DFT results

Hg2SnS2Br2 (space group P2_1/c), (100) slab, terminated by Br over SnS; r2SCAN+rVV10; calculated surface band gap 2.09 eV
MnSe2O5 (space group C2/c), (11-1) surface, ending in O over Se; r2SCAN+U; calculated surface band gap 2.76 eV
Bi2O2Se (space group I4/mmm), (101) slab, terminated by Bi over O; r2SCAN; calculated surface band gap 0.84 eV
Eu2GeB2O8 (space group Pbcn), (100) slab, terminated by O over B; r2SCAN; calculated surface band gap 0.13 eV
SnBrCl (space group Pnma), (101) slab, terminated by 2 Br over Sn; r2SCAN+rVV10; calculated surface band gap 2.81 eV
Ga2Ge2O7 (space group C2/m), (010) surface, ending in Ga over 2 O; r2SCAN; calculated surface band gap 2.93 eV
C4H6Mn2O6 (space group P2_1/c), (010) slab, terminated by H2O over O; r2SCAN+U+rVV10; calculated surface band gap 3.31 eV
LiInNb3Cl9 (space group P-1), (01-1) slab, terminated by Cl over Cl, Cl and Li; r2SCAN; calculated surface band gap 1.02 eV
HfS3 (space group P21/m), (101) surface, ending in S over S and HfS; r2SCAN+rVV10; calculated surface band gap 1.42 eV
PdScF6 (space group P-1), (10-1) surface, ending in F over 2 F; r2SCAN; calculated surface band gap 0.42 eV
chalcopyrite AgGaTe2, (001) slab, terminated by a half-occupied layer of Te over AgGa; r2SCAN+rVV10; calculated surface band gap 0.64 eV
gamma-Ca2GeO4, (110) slab, terminated by GeO over 2 O and O; r2SCAN; calculated surface band gap 3.17 eV
Ba3V2Se8 (space group R-3m), (10-11) slab, terminated by a half-occupied layer of Ba over BaSe; r2SCAN+rVV10; calculated surface band gap 0.97 eV
AlVO4 (space group P-1), (001) slab, terminated by 3 O over Al; r2SCAN; calculated surface band gap 3.36 eV
Cr2TeO6 (space group P42/mnm), (001) surface, ending in half a plane of TeO2 over CrO2; r2SCAN+U; calculated surface band gap 1.21 eV
Te4O9 (space group R-3), (0001) slab, terminated by 3 O over 3 Te, 3 O and 3 O; r2SCAN+rVV10; calculated surface band gap 2.81 eV
Ti3Pt4Bi2Sb2 (space group I-42m), (101) slab, terminated by a half-occupied layer of Bi over Pt; r2SCAN; calculated surface band gap 0.21 eV
Pr3WO6(BO3) (space group P6_3), (10-10) slab, terminated by 2 O over O; r2SCAN (remark: 4f levels left out); calculated surface band gap 2.88 eV
CaNb2O4 (space group Pbcm), (110) slab, terminated by 2 Nb over 4 O and Ca; r2SCAN; calculated surface band gap 0.19 eV
LiTbO2 (space group Pnma), (001) surface, ending in Li over half a plane of O, O and Tb; r2SCAN (remark: 4f levels left out); calculated surface band gap 3.62 eV
As2SeS2 (space group P2_1/c), (100) slab, terminated by S over As; r2SCAN+rVV10; calculated surface band gap 1.23 eV
Na3POS3 (space group Cmc21), (010) surface, ending in Na2S over NaS2; r2SCAN; calculated surface band gap 3.42 eV
ABW-type LiZnPO4·H2O, (110) slab, terminated by a half-occupied layer of Li2H4 over O; r2SCAN; calculated surface band gap 4.55 eV
Sb3AsSe6 (space group P2_1/m), (10-2) slab, terminated by Se over Se and SbAsSe3; r2SCAN+rVV10; calculated surface band gap 0.00 eV
AlCrF6 (space group R-3), (01-12) slab, terminated by F over 2 F; r2SCAN+U; calculated surface band gap 2.80 eV
CaPdF4 (space group I4/mcm), (001) surface, ending in half a plane of Pd over 2 F; r2SCAN; calculated surface band gap 1.48 eV
C12H8Cl2N4Ni (space group P2_1/c), (001) slab, terminated by N over C; r2SCAN+rVV10; calculated surface band gap 2.04 eV
double perovskite La2MgIrO6, (010) slab, terminated by a half-occupied layer of O over a half-occupied layer of O, La, O, MgIr, O, La and 2 O; r2SCAN; calculated surface band gap 0.29 eV
PdTe2O5 (space group C2/c), (11-2) slab, terminated by O over O and O; r2SCAN+rVV10; calculated surface band gap 0.83 eV
Dy2O2(CN2) (space group P-3m1), (01-11) slab, terminated by O over N; r2SCAN (remark: 4f levels left out); calculated surface band gap 4.08 eV
Sr3V2O8 (space group R-3m), (01-15) slab, terminated by O over 2 O; r2SCAN; calculated surface band gap 3.85 eV
Ag2MgGeS4 (space group Pmn2_1), (120) slab, terminated by AgS over Mg, S and S; r2SCAN; calculated surface band gap 1.53 eV